Task: estimate the r²SCAN+rVV10 result for a free-standing (001) film of 6 cation layers cut from polar orthorhombic (Pca21) ZrO2 (polar axis c, 1×2 cell, with 2 × (OH⁻ added on the positive face and H⁺ added on the negative face), doped with 1 La for Zr and 1 interstitial H per 53 Å² cell, dopants in the outermost cation layer at the polarization's negative face) (remark: this method missed its lab check; includes a rearrangement of a face with the dopants in the middle).
Answer: segregation energy E_seg relative to the centre of the film (negative if favourable) -1.946 eV per La

Q: What does LDA on r²SCAN+rVV10 geometries give for a polar o-phase (Pca21) HfO2 (111) film with 6 layers of metal ions and vacuum on both sides (polar axis c, 1×2 cell, with 2 × (OH⁻ added on the positive face and H⁺ added on the negative face), doped with 2 La for Hf and 1 O vacancy per 90 Å² cell, dopants in the outermost cation layer at the polarization's negative face) (remark: the same calculation in r2SCAN+rVV10 missed its lab check; includes a lasting rearrangement of the host)?
A: The segregation energy E_seg relative to the centre of the film (negative if favourable) is -1.671 eV per La.